Calculated properties

rhombohedral gadolinium oxide fluoride | r2SCANh | largest spin moment on one atom 6.942 μB
In₄NSb₂As (Pm) | LDA (remark: doubtful: it includes the strain energy of another functional's geometry) | energy of formation 0.0 eV/atom
CaCu₂SiSe₄ (I4̄2m), on the lattice of CaCu2SiS4 | r2SCAN (remark: without LO-TO splitting) | top optical phonon 487 cm-1
TaNb₂CN₂ (Amm2) | HSE06 (remark: doubtful: it includes the strain energy of another functional's geometry) | energy of formation -1.0 eV/atom